RbLuAsI (space group R3m), at 1 GPa by GGA-PBE -> calculated band gap 1.91 eV
thallium sodium nickel fluoride TlNaNiF4 (space group I4mm) by vdW-DF-cx -> calculated band gap 0.57 eV